First-principles data

Compound & Symmetry & System & Functional & Local magnetic moment on Ti [μ_B] \\
\hline
ruthenium (Ru) & P63/mmc, #194 & substitutional titanium, supercell, N_sites = 96 & r2SCAN & 0.00 \\